amorphous SiO2 with 4.1 OH per nm², band of the rock of CH3 bonded to N (mixed with the antisymmetric deformation of CH3 bonded to N; the highest in wavenumber of 3 such; 2 modes per cell) at the reacting site before the step O-H* + O-Hf(C5H5)(NMe2)2* → (O)2Hf(C5H5)(NMe2)* + HNMe2 (earlier: HfCp(NMe2)3 binds at O-H and loses NMe2 as HNMe2), 1.5 nm² cell / rev-vdW-DF2 (remark: not checked against measurements; one small patch, and a learned potential made the glass) / IR band intensity per simulation cell (electric field along the surface normal) 4.0 km/mol
NH2/H-terminated Si(100)-(2×1) (one of each per dimer, all NH2 on the same side of the dimer row), band of the antisymmetric N-H stretch of NH2 bonded to Hf and Si (one mode per cell) at the reacting site after the step N-H* + HfCl4 → N-HfCl3* + HCl, 1.2 nm² cell / DFT-PBEsol (remark: not checked against measurements; the product may have lower forms; rough, from few k-points) / in-plane IR intensity per cell (x + y) 52 km/mol